Calculated properties

* Li2Fe2NpO6 in C2/m: r2SCAN+U electron effective mass at 3° from the normal to the ab plane 8.8 m_0, effective electron mass in the b direction 13 m_0, electron effective mass along a direction 3° from [100] 20 m_0
* Rb2KInCl4 in P2/m: r2SCAN+rVV10 shifted to the HSE06 gap RI (long-wavelength limit) 1.71, high-frequency dielectric constant 2.93, real part of the complex refractive index at 589 nm 1.76, long-wavelength birefringence 0.004, birefringence (λ = 589 nm) 0.003, Abbe number V_d 22